{"compound": "Co(CO)₃(NO) on clean monoclinic HfO₂(1̄11)", "system": "coverage 0.76 per nm², intact", "method": "r²SCAN+rVV10", "deformation energy of the surface [eV]": 1.80, "deformation energy of the adsorbate [eV]": 1.85, "interaction energy of the deformed adsorbate and surface [eV]": -5.12, "nonlocal dispersion term of the adsorption energy [eV]": -0.54}
{"compound": "Hf(NMe2)4 adsorbed on AlN(10-10), with one NH2 on each top Al and one H on each top N", "system": "coverage 1.08 per nm², intact", "method": "r²SCAN+rVV10", "deformation energy of the surface [eV]": 0.40, "deformation energy of the adsorbate [eV]": 0.46, "interaction energy of the deformed adsorbate and surface [eV]": -1.86, "nonlocal dispersion term of the adsorption energy [eV]": -0.84}
{"compound": "adsorption of CO₂ on Ta-terminated θ-TaN(0001) (bare)", "system": "coverage 1.12 per nm², intact", "method": "r²SCAN+rVV10", "remark": "the surface is metastable, as it has a lower form; at best metastable, as a reacted form is lower in r2SCAN+rVV10", "deformation energy of the surface [eV]": 0.27, "deformation energy of the adsorbate [eV]": 4.58, "interaction energy of the deformed adsorbate and surface [eV]": -7.21, "nonlocal dispersion term of the adsorption energy [eV]": -0.26, "zero-point energy change on adsorption [eV]": -0.02, "highest harmonic wavenumber of the adsorbate [cm-1]": 1144}
{"compound": "Hf(NEtMe)4 adsorbed on hydroxylated wurtzite ZnO(0001), with 5.6 bridging OH per nm²", "system": "coverage 0.69 per nm², intact", "method": "r²SCAN+rVV10", "remark": "the slab has an unscreened polarization field; a bond of the surface opens", "deformation energy of the surface [eV]": 1.77, "deformation energy of the adsorbate [eV]": 2.53, "interaction energy of the deformed adsorbate and surface [eV]": -7.14, "nonlocal dispersion term of the adsorption energy [eV]": -1.05}
{"compound": "MgCp2 adsorbed on chlorinated rutile TiO2(110), with 2.6 terminal Cl and 2.6 bridging Cl per nm²", "system": "coverage 0.87 per nm², intact", "method": "r²SCAN+rVV10", "deformation energy of the surface [eV]": 0.26, "deformation energy of the adsorbate [eV]": 0.18, "interaction energy of the deformed adsorbate and surface [eV]": -1.44, "nonlocal dispersion term of the adsorption energy [eV]": -0.63}
{"compound": "Sn(NMe2)4 adsorbed on bare bixbyite In2O3(111)", "system": "coverage 0.56 per nm², intact", "method": "r²SCAN+rVV10", "remark": "a bond of the surface opens", "deformation energy of the surface [eV]": 0.79, "deformation energy of the adsorbate [eV]": 1.49, "interaction energy of the deformed adsorbate and surface [eV]": -5.44, "nonlocal dispersion term of the adsorption energy [eV]": -1.08}